Calculated properties

## a free-standing (011) film of 8 cation layers cut from non-polar orthorhombic (Pbcn) Hf0.5Zr0.5O2, indexed on a 4.9 × 5.7 × 5.2 Å cell, Hf and Zr in alternate planes, with 2 H2O taken up on each face per 38 Å² cell
r²SCAN+rVV10 results
remark: not checked against measurements; it may have no barrier to the lower form; sensitive to the arrangement of H; only metastable
mean cation Bader charge in cation layer 7 (counted from the face with the higher vacuum level): 2.67 e
mean cation Bader charge in cation layer 8 (counted from the face with the higher vacuum level): 2.66 e